Calculated properties

| Compound | Symmetry | Method | Remark | Magnetization M [Bohr magnetons per atom] |
|---|---|---|---|---|
| spinel MgV2O4 | Fd-3m | r2SCAN | the magnetic order is undecided | 0.00 |